Simulation summary

Task: estimate the DFT (r2SCAN) result for Zn9GeS10 (C2221).
Answer: theoretical density 4.08 g/cm³, energy above the convex hull of competing phases 37 meV/atom and cohesion energy 3.21 eV/atom

Q: What does DFT (r2SCAN) give for intermetallic Ti₂TaMo₃Ru (Pnma, No. 62)?
A: The theoretical density is 10.11 g/cm³, the energy above the convex hull of competing phases is 47 meV/atom, the cohesion energy is 6.12 eV/atom and the density of states at the Fermi energy is 0.65 per eV per atom.

Task: estimate the r²SCAN+rVV10 result for BaPb6Bi (Fm-3m).
Answer: theoretical density 10.29 g/cm³, energy above the convex hull of competing phases 121 meV/atom, cohesion energy 3.07 eV/atom and density of states at the Fermi energy 0.57 per eV per atom

Task: estimate the r²SCAN+rVV10 result for Pb3SnTe4 (P4/mmm).
Answer: theoretical density 7.73 g/cm³, energy above the convex hull of competing phases 5 meV/atom and cohesion energy 3.28 eV/atom